Simulation summary

La2SbSe [Imma]; SevenNet-0 (machine-learned potential); polycrystalline transverse sound velocity 1.815 km/s; elastic Debye temperature θD 191.2 K
tetragonal Mn5Mo2 [I4/mmm]; PBEsol (remark: doubtful); polycrystalline transverse sound velocity 2.855 km/s; elastic Debye temperature θD 411.5 K
orthorhombic Rb4AuI2Cl [Imma]; PET-OMat-S (machine-learned potential); polycrystalline transverse sound velocity 1.170 km/s; elastic Debye temperature θD 107.4 K
triclinic ScZr2NbC4 [P-1]; PET-OMAD-S (machine-learned potential); polycrystalline transverse sound velocity 4.892 km/s; elastic Debye temperature θD 701.5 K
tetragonal TiAg3 [I4/mmm]; LDA; polycrystalline transverse sound velocity 2.100 km/s; elastic Debye temperature θD 279.0 K
trigonal GaB2NP2 [P3m1]; HISS; polycrystalline transverse sound velocity 6.197 km/s; elastic Debye temperature θD 898.8 K
orthorhombic gallium orthoniobate [Cmmm]; PBEsol; polycrystalline transverse sound velocity 4.112 km/s; elastic Debye temperature θD 616.3 K
CdSr2O3 [C2/m]; PBEsol; polycrystalline transverse sound velocity 2.733 km/s; elastic Debye temperature θD 366.3 K